When monoclinic TaNbMo2S7Se (Cm) is calculated with OFR2 (remark: doubtful: it includes the strain energy of another functional's geometry), the enthalpy of mixing ΔH_mix from the Cm end members Ta2Mo2S7Se and Nb2Mo2S7Se is 0.790 meV/atom.